a Si dangling bond (backed by two Si and one Ge) with B in place of the Si near the interface of SiO2 on Si0.5Ge0.5(001) strained to Si (Si0.5Ge0.5 side of interface 2, d = 0.8 Å) was studied in HISS (remark: one site in one model; shallow levels aren't counted), where its q(E_F = E_VBM), Si0.5Ge0.5 equals 0.00 e and its equilibrium charge state with E_F at the conduction band edge of Si0.5Ge0.5 equals -1 e.